DFT results

Calculations on triclinic ordered Sn<sub>0.25</sub>Ge<sub>0.25</sub>Si<sub>0.5</sub>O<sub>2</sub> [P1, No. 1] (+0.75% uniaxial strain along [001]) with PBE (remark: doubtful) yield a hole eff. mass (directional harmonic avg.) of 5.859 m_e.
With GFN1-xTB (tight binding), we obtain for CdZnGa4O8 [F-43m] a bulk modulus B of 87 GPa.
With PBEsol, we obtain for tetragonal NbZrSi<sub>2</sub>O<sub>8</sub> [I-4m2, No. 119] (-1.5% biaxial strain in the (110) plane) (remark: doubtful) a density of states N(E) averaged over approximately E<sub>F</sub> ± 0.4 eV of 0.229 states/eV per atom.
With rev-vdW-DF2, we obtain for GeBi4Te7 [P-3m1] a D<sub>calc</sub> of 7.491 g/cm^3, a mean nearest-neighbour distance of 3.081 Å, a lattice constant a of 4.389 Å, a length of lattice vector c of 23.95 Å and an average Bi-site bond length (6 nearest neighbors) of 3.174 Å. When GeBi4Te7 (P-3m1) is measured, the density is 7.638 g/cm³ (trigonal, calculated from lattice parameters) and a = 4.352, c = 23.925 Å (hexagonal).
Calculations on Sr2HfZrO6 [P4/mcc] (+1.5% biaxial strain in the (001) plane) with PBE yield a calculated minimum vertical band gap of 3.863 eV.
Calculations on cubic NiHfF<sub>6</sub> [Fm-3m, No. 225] with PBE+U yield a polycrystalline shear modulus in the Voigt-Reuss-Hill approximation of 33.37 GPa, a Young's modulus (Voigt–Reuss–Hill average) of 87.83 GPa, an elastic tensor component C<sub>11</sub> of 189.7 GPa, an elastic tensor component C<sub>12</sub> of 24.49 GPa, an elastic tensor component C<sub>44</sub> of 16.25 GPa and a largest atomic spin magnetic moment of 1.823 Bohr magnetons.
With PBE, we obtain for a sheet of CaBr2 (on the lattice of PbBr2) an EA of 2.5 eV.
With r2SCAN+D3(BJ)-ATM, we obtain for CdI2-type hafnium(IV) sulfide (+2% uniaxial strain along [1-100], other dimensions held) a ΔE vs. the undeformed cell of 4.125 meV per atom and a stress along the uniaxial loading direction (positive for tension) of 2.886 GPa.
Calculations on monoclinic Y<sub>4</sub>Ga<sub>3</sub>BN<sub>8</sub> [Pm, No. 6] (on the lattice of In4Ga3BN8) with PBE yield a calculated minimum vertical band gap of 1.161 eV.
With r²SCAN, we obtain for KSrVO3 [Cmce] a largest atomic spin magnetic moment of 1.710 Bohr magnetons.
Calculations on alpha-Ti [P63/mmc] with r²SCAN yield a lowest zone-center optical phonon frequency (negative if imaginary) of 147.2 1/cm.
Calculations on trigonal ordered Sc<sub>0.25</sub>In<sub>0.25</sub>Al<sub>0.5</sub>N [P3m1, No. 156] (-3% biaxial strain in the (10-10) plane, other dimensions held) with HSE06 yield a calculated bandgap of 2.9 eV.